Simulation summary

* TiO₂ (α-PbO₂ prototype, 16 f.u.) with 1 Ga-for-Ti and 1 V-for-Ti substitutions, lowest arrangement found, stress-free, space group C2: r²SCAN+rVV10 (remark: not checked against measurements; the α-PbO2-type cell's phonons weren't tested) length of the shortest cell axis 4.524 Å, median cell edge length 4.878 Å, maximum cell edge length, max(a, b, c) 5.498 Å, volume per formula unit 30.33 Å³, maximum deviation of the atoms from their ideal crystallographic positions 0.11 Å
* ZnS(110) (B3 structure) with a partially dissociated H₂S layer (1:1 with surface Zn, one-third present as SH + H), band of the Mo-O stretch of O bonded to Mo (the higher in wavenumber of 2 such; one mode per cell) at the reacting site after the step S-H* + MoO2Cl2 → S-MoO2Cl* + HCl, 1.2 nm² cell: GGA-PBEsol (remark: the product may have lower forms) average interatomic distance in the bonds that stretch 1.687 Å
* V-doped 2H-WS₂ (P63/mmc) with 3.12% of W sites substituted (5.7×10²⁰ cm⁻³), bulk layered crystal, periodic array of neutral dopants, at the undoped r2SCAN+rVV10 lattice, no spin-orbit coupling: TASK on r²SCAN+rVV10 geometries (remark: not checked against measurements) change in VBM energy due to doping, with the host atom cores as reference 0.081 eV, spectral weight retained by the valence band edge 97 %, V character of the VBM 6.7 %, dopant-induced CB edge shift (host-core reference) 0.027 eV, remaining spectral weight at the bottom of the conduction band 98 %, V-projected weight of the conduction-band edge 4.7 %
* InGaZnO₄ in the amorphous state, O atom (bonded to 2 In and 1 Zn; 3.34 Å from the defect) at an O vacancy holding two H (charge 0; as one H on metal and a hydroxyl; the missing O was bonded to 3 In; nearest metals In at 2.0 Å, In at 2.2 Å, In at 2.3 Å, Zn at 3.0 Å and In at 3.2 Å): LAK on r²SCAN geometries (remark: such values missed their lab check; a learned potential made the glass; includes a lasting rearrangement of the glass) electric quadrupole coupling constant C_Q of the O-17 nucleus 2.71 MHz